Task: estimate the WC result for Ti4MoN4 [I4/m, tetragonal].
Answer: computed bandgap 0.0 eV

Q: What does DFT-HSE06 give for a RbLiCdS2(0 1 0) slab [C2/m, monoclinic] (film 6.3 angstroms in thickness)?
A: The computed bandgap is 2.1 eV.